Calculated properties

Ga2AlNP2 [P3m1] by PET-OMAD-S+D3(BJ) (machine-learned potential) -> C<sub>44</sub> 43.15 GPa, isotropic Poisson ratio (VRH) 0.304, Vickers hardness (empirical model) 6.981 GPa, aggregate compressional wave velocity V<sub>P</sub> 6.373 km s⁻¹, polycrystalline transverse sound velocity 3.382 km s⁻¹, θ<sub>D</sub> from elastic constants 441.1 K